GaGeS [P-3m1], neutral sulfur vacancy defect (Vac$_\text{S}$); r²SCAN+rVV10; change in total cell magnetization due to one vacancy 0.00 μB
TiTa$_{2}$N(110) [P4/nmm]; r2SCAN; E$_{surf}$ 2.13 J m⁻²
ZrPtAl [P-62m]; r2SCAN; total magnetic moment per atom 0.00 Bohr magnetons per atom
Y2CH2 [P-3m1], (0001) surface; r²SCAN+rVV10; E$_{surf}$ 0.70 J m⁻²